CoPtGeSi (space group P21), -1.2% uniaxial strain along [100] by DFT (PBE) -> average volume per atom 13.8 Å³/atom